- Sc6SbAs3S2 (P-1): r2SCAN+SOC density of states N(E) averaged over approximately EF ± 0.4 eV 0.326 states/eV per atom
- α-Sn (Fd-3m), Fe substituting for Sn, 3.12% Fe: DFT-PBEsol density of states N(E) averaged over approximately EF ± 0.4 eV 0.293 states/eV per atom, maximum site-projected spin moment 2.921 Bohr magnetons
- Zr4NbAu3 (P4/mmm), substitutional In impurity at the Au site (In_Au) (8-fold site), sublattice concentration 1/12: DFT (LDA) density of states N(E) averaged over approximately EF ± 0.4 eV 1.093 states/eV per atom
- HfPt5Al (P4/mmm), substitutional Ni impurity at the Pt site (Ni_Pt) (11-fold site), sublattice concentration 1/20: DFT-r2SCAN density of states N(E) averaged over approximately EF ± 0.4 eV 0.353 states/eV per atom
- RbIn4 (I4/mmm), neutral In on the Rb site (In_Rb), 25-site supercell: HISS density of states N(E) averaged over approximately EF ± 0.4 eV 0.300 states/eV per atom
- Ta2FeB2 (P4/mbm), substitutional Ga impurity at the B site (Ga_B), sublattice concentration 1/12: DFT-r2SCAN density of states N(E) averaged over approximately EF ± 0.4 eV 0.333 states/eV per atom, spin polarisation of the electronic states near the Fermi level 15.14 %, total spin magnetic moment of the cell 12.27 Bohr magnetons, maximum site-projected spin moment 2.183 Bohr magnetons
- TaSn2S4Se2, substitutional Te impurity at the S site (Te_S) (next to 3 Sn) in a sheet, sublattice concentration 1/12: DFT-HSE06 density of states N(E) averaged over approximately EF ± 0.4 eV 0.174 states/eV per atom
- Ag2RhBr6 (P-31m), neutral vacant Br site (Va_Br), 27-site supercell: rVV10 density of states N(E) averaged over approximately EF ± 0.4 eV 0.730 states/eV per atom
- Ti3TaN (Pm-3m): r2SCAN-L density of states N(E) averaged over approximately EF ± 0.4 eV 0.646 states/eV per atom
- ScRhGe (Pnma): WC density of states N(E) averaged over approximately EF ± 0.4 eV 0.493 states/eV per atom
- Sr4Ga3Ge (Pmm2), La substituting for Sr (next to 5 Ga and 2 Ge), 1 in 16: DFT-PBEsol density of states N(E) averaged over approximately EF ± 0.4 eV 0.727 states/eV per atom
- Sc7Ga3N2 (Cmmm), neutral Sc vacancy (site 1 of 4), 24-atom cell: DFT-HSE06 density of states N(E) averaged over approximately EF ± 0.4 eV 0.360 states/eV per atom
- MgLaSn (P-62m), Zr substituting for La, 1 in 9: DFT (LDA) density of states N(E) averaged over approximately EF ± 0.4 eV 0.747 states/eV per atom
- Ti12AgIn3 (P4/mmm), Pb substituting for In (site 2 of 2), 1 in 6: DFT-PBEsol density of states N(E) averaged over approximately EF ± 0.4 eV 1.331 states/eV per atom
- Sr2PtAl (R3m): SG4 density of states N(E) averaged over approximately EF ± 0.4 eV 0.820 states/eV per atom
- Ba4AgIn (P4/mmm): OFR2 density of states N(E) averaged over approximately EF ± 0.4 eV 1.054 states/eV per atom
- Hf5Zr2N2 (C2/m): vdW-DF2 density of states N(E) averaged over approximately EF ± 0.4 eV 0.874 states/eV per atom
- Ti3AlC (R-3m), Pb substituting for Ti, 1 in 21: DFT-PBEsol density of states N(E) averaged over approximately EF ± 0.4 eV 0.742 states/eV per atom
- WTiMo2S8 (Imm2), neutral Ti-on-Mo antisite, 24-atom cell: DFT-r2SCAN density of states N(E) averaged over approximately EF ± 0.4 eV 0.468 states/eV per atom
- Pd3In7 (Im-3m), substitutional Cd impurity at the In site (Cd_In) (4-fold site), sublattice concentration 1/28: r2SCAN-L (remark: doubtful) density of states N(E) averaged over approximately EF ± 0.4 eV 0.263 states/eV per atom
- LaRu2Sb2 (P4/nmm), neutral vacant La site (Va_La), 30-site supercell: DFT-r2SCAN density of states N(E) averaged over approximately EF ± 0.4 eV 0.608 states/eV per atom
- AlTaS4 (P2/m): DFT (LDA) density of states N(E) averaged over approximately EF ± 0.4 eV 0.172 states/eV per atom
- monoclinic WP2, substitutional Cl impurity at the P site (Cl_P) (6-fold site), sublattice concentration 1/24: DFT-r2SCAN density of states N(E) averaged over approximately EF ± 0.4 eV 0.348 states/eV per atom
- TaW2B4 (Immm), neutral H interstitial, 35-atom cell: rev-vdW-DF2 density of states N(E) averaged over approximately EF ± 0.4 eV 0.321 states/eV per atom
- Nb3Si2 (P4/mbm): r2SCAN-L density of states N(E) averaged over approximately EF ± 0.4 eV 0.577 states/eV per atom
- SrCa2YPt (P4/mmm), neutral vacant Y site (Va_Y), 30-site supercell: DFT-HSE06 density of states N(E) averaged over approximately EF ± 0.4 eV 0.681 states/eV per atom
- Ti4WAl2C3 (R3m): HSE12s density of states N(E) averaged over approximately EF ± 0.4 eV 0.264 states/eV per atom
- Ru4CoIr7 (C2): DFT-r2SCAN density of states N(E) averaged over approximately EF ± 0.4 eV 0.939 states/eV per atom, ΔE_mix vs. Immm RuCo2 and Immm RuIr2 1.769 meV atom⁻¹
- LaCo2 (P6/mmm), substitutional Lu impurity at the La site (Lu_La), sublattice concentration 1/8: optPBE-vdW density of states N(E) averaged over approximately EF ± 0.4 eV 1.065 states/eV per atom, spin polarisation of the electronic states near the Fermi level -48.36 %, total spin magnetic moment of the cell 10.02 Bohr magnetons, maximum site-projected spin moment 0.746 Bohr magnetons
- PtV2Te6, substitutional Sb impurity at the Te site (Sb_Te) (next to 1 Pt and 2 V) in a sheet, sublattice concentration 1/18: DFT-PBEsol density of states N(E) averaged over approximately EF ± 0.4 eV 0.654 states/eV per atom, spin polarisation of the electronic states near the Fermi level -9.49 %, maximum site-projected spin moment 1.054 Bohr magnetons
- Nb4VN5 (P-6m2), substitutional H impurity at the N site (H_N) (site 2 of 3), sublattice concentration 1/20: DFT-PBEsol density of states N(E) averaged over approximately EF ± 0.4 eV 0.290 states/eV per atom
- B2 TiRu: r2SCAN+rVV10 density of states N(E) averaged over approximately EF ± 0.4 eV 0.245 states/eV per atom